First-principles data

Crystal & Case & Theory & Remark & Elastic dipole P at charge -1, Fermi level at the valence band maximum, with Pij = P δij (positive for expansion of the host) [eV] \\
\hline
ZnSe & P_Se, charge-state-specific ground-state geometry & HSEsol & not checked against measurements & -2.1 \\